PBEsol run on tetragonal HfO2, (100) slab, t_film = 16.0 Å finished: surface energy = 1.42 J m-2
LDA run on ordered W0.5Mo0.5CS (space group Cm), (010) slab, t_film = 3.7 Å finished: surface energy = -0.06 J m-2
PBEsol run on wurtzite AlP (space group P63mc), (11-20) slab, t_film = 7.7 Å finished: surface energy = 0.89 J m-2
vdW-DF-cx run on Hf1 N3 Ti2 (space group I4/mmm), (110) slab, t_film = 8.7 Å (remark: doubtful: it includes the strain energy of another functional's geometry) finished: surface energy = 1.85 J m-2